Calculated properties

Within r2SCAN+U, monoclinic Rh2Ni3O6 (space group C2/m) is found to have a calculated density of 7.05 g/cm^3 and a decomposition energy ΔEd (compound minus competing phases) of 121 meV/atom.
FeTiTe (space group F-43m) was studied in r2SCAN+rVV10, where its calculated density equals 7.77 g/cm^3, its decomposition energy ΔEd (compound minus competing phases) equals 129 meV/atom and its cohesive energy equals 4.55 eV atom⁻¹.
orthorhombic RhNiW2B2 (space group Pmn21) was studied in DFT-r2SCAN, where its calculated density equals 13.94 g/cm^3, its decomposition energy ΔEd (compound minus competing phases) equals 105 meV/atom, its cohesive energy equals 6.71 eV atom⁻¹ and its Fermi-level density of states equals 0.40 per eV per atom.
orthorhombic NbTaO4F2 (space group Pmmn) was studied in r2SCAN+rVV10, where its calculated density equals 5.24 g/cm^3 and its cohesive energy equals 6.71 eV atom⁻¹.
hexagonal SnNaN (space group P63mc) was studied in r2SCAN+rVV10, where its calculated density equals 4.96 g/cm^3 and its decomposition energy ΔEd (compound minus competing phases) equals 18 meV/atom.
tetragonal iron platinum (space group I41/amd) was studied in DFT-r2SCAN, where its calculated density equals 14.91 g/cm^3, its decomposition energy ΔEd (compound minus competing phases) equals 62 meV/atom, its cohesive energy equals 5.44 eV atom⁻¹ and its Fermi-level density of states equals 0.74 per eV per atom. When FePt (tetraferroplatinum, P4/mmm) is measured, the density is 15.07 g/cm³.
Within r2SCAN+rVV10, rhombohedral Th5Cs2Sb6 (space group R-3m) is found to have a calculated density of 6.99 g/cm^3, a decomposition energy ΔEd (compound minus competing phases) of 37 meV/atom, a cohesive energy of 4.80 eV atom⁻¹ and a Fermi-level density of states of 0.55 per eV per atom.
monoclinic GaSr4NaAs2Te3 (space group P21/c) was studied in r2SCAN+rVV10, where its calculated density equals 4.69 g/cm^3, its decomposition energy ΔEd (compound minus competing phases) equals 26 meV/atom and its cohesive energy equals 3.81 eV atom⁻¹.
Within DFT-r2SCAN, KZn2H5 (space group Pnma) is found to have a calculated density of 2.51 g/cm^3, a decomposition energy ΔEd (compound minus competing phases) of 19 meV/atom and a cohesive energy of 2.07 eV atom⁻¹.
TiPd4In3 (space group Pmmn) was studied in DFT-r2SCAN, where its calculated density equals 10.02 g/cm^3, its decomposition energy ΔEd (compound minus competing phases) equals 11 meV/atom, its cohesive energy equals 4.12 eV atom⁻¹ and its Fermi-level density of states equals 0.48 per eV per atom.
B2 GaCo was studied in DFT-r2SCAN, where its calculated density equals 9.17 g/cm^3, its cohesive energy equals 3.97 eV atom⁻¹ and its Fermi-level density of states equals 0.313 per eV per atom.
triclinic H8Si9C4O15F6 (space group P1) was studied in DFT-r2SCAN, where its calculated density equals 1.97 g/cm^3, its decomposition energy ΔEd (compound minus competing phases) equals 23 meV/atom and its cohesive energy equals 5.58 eV atom⁻¹.
trigonal Ba5Sb4Te3 (space group P-3m1) was studied in r2SCAN+rVV10, where its calculated density equals 5.41 g/cm^3, its decomposition energy ΔEd (compound minus competing phases) equals 58 meV/atom, its cohesive energy equals 3.94 eV atom⁻¹ and its Fermi-level density of states equals 0.11 per eV per atom.
monoclinic InCuIrCoHf3Sb2 (space group Pm) was studied in DFT-r2SCAN, where its calculated density equals 12.11 g/cm^3, its decomposition energy ΔEd (compound minus competing phases) equals 271 meV/atom, its cohesive energy equals 5.10 eV atom⁻¹ and its Fermi-level density of states equals 0.42 per eV per atom.
Within DFT-r2SCAN, rhombohedral In2Hf3C2 (space group R-3m) is found to have a calculated density of 10.89 g/cm^3, a decomposition energy ΔEd (compound minus competing phases) of 54 meV/atom, a cohesive energy of 6.34 eV atom⁻¹ and a Fermi-level density of states of 0.43 per eV per atom.
triclinic Hf3In3CuNa2S12 (space group P-1) was studied in r2SCAN+rVV10, where its calculated density equals 5.01 g/cm^3, its decomposition energy ΔEd (compound minus competing phases) equals 38 meV/atom and its cohesive energy equals 4.68 eV atom⁻¹.
orthorhombic GaCoSc (space group Pnma) was studied in DFT-r2SCAN, where its calculated density equals 6.23 g/cm^3, its decomposition energy ΔEd (compound minus competing phases) equals 78 meV/atom, its cohesive energy equals 4.30 eV atom⁻¹ and its Fermi-level density of states equals 0.60 per eV per atom.
monoclinic MoB2O6 (space group P2/m) was studied in DFT-r2SCAN, where its calculated density equals 2.75 g/cm^3 and its cohesive energy equals 6.16 eV atom⁻¹.
triclinic ReCr5Sc4MnO28 (space group P1) was studied in r2SCAN+rVV10, where its calculated density equals 3.08 g/cm^3 and its cohesive energy equals 5.49 eV atom⁻¹.
Within r2SCAN+rVV10, tetragonal ZnNa2SiSe4 (space group P4/nbm) is found to have a calculated density of 4.25 g/cm^3, a decomposition energy ΔEd (compound minus competing phases) of 48 meV/atom and a cohesive energy of 3.36 eV atom⁻¹.
Within DFT-r2SCAN, hexagonal GaFe6Sb3 (space group P63/m) is found to have a calculated density of 7.48 g/cm^3, a decomposition energy ΔEd (compound minus competing phases) of 134 meV/atom, a cohesive energy of 3.77 eV atom⁻¹ and a Fermi-level density of states of 0.44 per eV per atom.
tetragonal Pt2Co (space group I4/mmm) was studied in DFT-r2SCAN, where its calculated density equals 17.73 g/cm^3, its decomposition energy ΔEd (compound minus competing phases) equals -13 meV/atom, its cohesive energy equals 5.52 eV atom⁻¹ and its Fermi-level density of states equals 0.63 per eV per atom.
Mg4Zr4Ta2Mo6In2C9 (space group C2/m) was studied in DFT-r2SCAN, where its calculated density equals 7.43 g/cm^3, its decomposition energy ΔEd (compound minus competing phases) equals 33 meV/atom, its cohesive energy equals 6.11 eV atom⁻¹ and its Fermi-level density of states equals 0.30 per eV per atom.
monoclinic Sn5SrAs4 (space group P2/m) was studied in DFT-r2SCAN, where its calculated density equals 6.04 g/cm^3, its decomposition energy ΔEd (compound minus competing phases) equals 26 meV/atom, its cohesive energy equals 3.28 eV atom⁻¹ and its Fermi-level density of states equals 0.11 per eV per atom.
orthorhombic Ir3Ga2PdO12 (space group Cmmm) was studied in DFT-r2SCAN, where its calculated density equals 8.93 g/cm^3, its decomposition energy ΔEd (compound minus competing phases) equals -4 meV/atom, its cohesive energy equals 4.77 eV atom⁻¹ and its Fermi-level density of states equals 0.11 per eV per atom.
Within r2SCAN+rVV10, hexagonal GaBaSbO (space group P63mc) is found to have a calculated density of 5.58 g/cm^3, a decomposition energy ΔEd (compound minus competing phases) of -57 meV/atom and a cohesive energy of 4.41 eV atom⁻¹.
YMg5Ge (space group I4/mmm) was studied in DFT-r2SCAN, where its calculated density equals 3.01 g/cm^3, its decomposition energy ΔEd (compound minus competing phases) equals 50 meV/atom, its cohesive energy equals 2.64 eV atom⁻¹ and its Fermi-level density of states equals 0.51 per eV per atom.
Within DFT-r2SCAN, cuprospinel (copper ferrite) is found to have a calculated density of 5.42 g/cm^3, a decomposition energy ΔEd (compound minus competing phases) of 115 meV/atom and a cohesive energy of 4.82 eV atom⁻¹. In experiments on it, the density is 5.42 g/cm³ (cubic spinel, X-ray density).
Within r2SCAN+rVV10, hexagonal SnIn2Nb4B2 (space group P-6m2) is found to have a calculated density of 7.86 g/cm^3, a decomposition energy ΔEd (compound minus competing phases) of 57 meV/atom, a cohesive energy of 5.81 eV atom⁻¹ and a Fermi-level density of states of 0.36 per eV per atom.
trigonal Sn2LiTe3 (space group P-3m1) was studied in r2SCAN+rVV10, where its calculated density equals 6.05 g/cm^3, its decomposition energy ΔEd (compound minus competing phases) equals 14 meV/atom, its cohesive energy equals 3.15 eV atom⁻¹ and its Fermi-level density of states equals 0.42 per eV per atom.
tetragonal ZnNi2Si (space group P4/mmm) was studied in DFT-r2SCAN, where its calculated density equals 7.77 g/cm^3, its decomposition energy ΔEd (compound minus competing phases) equals 34 meV/atom, its cohesive energy equals 4.26 eV atom⁻¹ and its Fermi-level density of states equals 0.36 per eV per atom.
Within DFT-r2SCAN, trigonal Ta7Ba8O24 (space group P-3m1) is found to have a calculated density of 8.29 g/cm^3, a decomposition energy ΔEd (compound minus competing phases) of 13 meV/atom, a cohesive energy of 6.85 eV atom⁻¹ and a Fermi-level density of states of 0.11 per eV per atom.